Crystal	Symmetry	System	Method	Remark	Electron affinity [eV]
MgGa2GeO6	#15	(100) surface plane, film thickness 8.3 Å	HSEsol	-	4.2
Cs3H2F	I4/mmm	(100) surface, 6.5 Å film	HSEsol	-	0.8
AmOCl	P4/nmm	(100) surface, 9.9 Å film	PBEsol+U	-	3.5
AgTlI2	I4/mcm	(101) surface, 11.1 Å film	TM	-	3.5
CaCoF4 (calcium cobalt fluoride)	#88	(001) surface plane, film thickness 8.2 Å	DFT (PBEsol)	-	4.4
GaAl3PSb3	#160	(11-20) surface plane, film thickness 6.4 Å	DFT-LDA	-	5.0
TlHfS2F	P21/m	(010) surface, 7.3 Å film	DFT-LDA	-	3.8
BiSBr	P21/m	sheet, 1 layer	HSE06+D3	-	4.7
K2NaGaAs2 (potassium sodium gallium arsenide)	-	(010)-cut slab, thickness ≈ 7 Å	HSE06 hybrid DFT	-	1.1
ZnVO3 (zinc vanadium oxide)	#2	(001) surface plane, film thickness 5.0 Å	r2SCAN+rVV10	-	4.3
CaBi2F8 (calcium bismuth fluoride)	#139	(101) surface plane, film thickness 10.0 Å	PBEsol+D3(BJ)	-	3.5
In3Al2N2P3	#44	(010) surface plane, film thickness 5.8 Å	TASK	-	3.8
CsTl2NbTe4	I-42m	(100) surface, 12.3 Å film	DFT-LDA	-	4.0
CaMgP2Se6	R3	sheet, 4 layers	HSE06+D3	-	3.7
CsRbBi2S4 (cesium rubidium bismuth sulfide)	#5	(100) surface plane, film thickness 7.8 Å	DFT-LDA	-	2.5
NaP (sodium monophosphide)	#19	(001) surface plane, film thickness 10.0 Å	r2SCAN+rVV10	-	1.3
SrVZnF6 (strontium vanadium zinc fluoride)	#149	(11-20) surface plane, film thickness 10.8 Å	r2SCAN+rVV10	-	2.6
SrMgH4 (strontium magnesium hydride)	#36	(010) surface plane, film thickness 13.3 Å	r2SCAN meta-GGA	-	1.8
AuGaSe2 (gold gallium selenide)	#33	(100) surface plane, film thickness 10.1 Å	HSE06 hybrid DFT	-	4.5
Li4BaAs2 (lithium barium arsenide)	#166	(11-20) surface plane, film thickness 11.1 Å	rev-vdW-DF2	-	3.0
LiInS2	Pna21	(100) surface, 13.8 Å film	HISS	-	3.7
CuNiO2 (copper nickel oxide)	#12	(100) surface plane, film thickness 9.7 Å	r2SCAN meta-GGA	doubtful	4.5
Mg2AgAlSe4 (magnesium silver aluminum selenide)	#121	(100) surface plane, film thickness 5.9 Å	r2SCAN meta-GGA	-	4.3
RbInP	C2/m	(010) surface, 4.2 Å film	r2SCAN+rVV10+SOC	-	1.6